DFT results

We ran DFT-HSE06 on CsZn4BiAs2 (P4/mmm) (at 1 GPa) and found that its lowest zone-center optical phonon frequency (negative if imaginary) is -39.08 cm^-1.
When RhAsSe (P2_13) is calculated with DFT-PBEsol, the lowest zone-center optical phonon frequency (negative if imaginary) is 123.0 cm^-1, the Tr(κL)/3 at 300 K is 28.23 W/mK and the average lattice thermal conductivity of the isotopically pure crystal at 300 K is 29.88 W/mK.
When Li3PSe3S (Cm) is calculated with PET-MAD-S 1.6 (machine-learned potential), the lowest zone-center optical phonon frequency (negative if imaginary) is 66.71 cm^-1.
We ran DFT-HSE06 on half-Heusler TiIrAs (F-43m) and found that its lowest zone-center optical phonon frequency (negative if imaginary) is 211.5 cm^-1.